Calculated properties

SrY2O4 (Fd-3m), F on O's site / r²SCAN with HSE06 band edges (remark: further charges may be stable) / zero phonon line (hole capture at charge -1) 5.06 eV / relaxation energy (hole capture at charge -1) 0.76 eV / mean phonon energy (hole capture at charge -1) 49 meV / lower bound on the Huang Rhys factor (hole capture at charge -1) 15.6 / classical barrier to nonradiative capture (hole capture at charge -1) 6.12 eV / emission peak if radiative (hole capture at charge -1) 4.31 eV
La₂InGa(1 0 2) surface (P4/mmm), outermost layer La₂InGa, subsurface La₂InGa / r2SCAN meta-GGA / tensile surface stress averaged over directions 1.6 N/m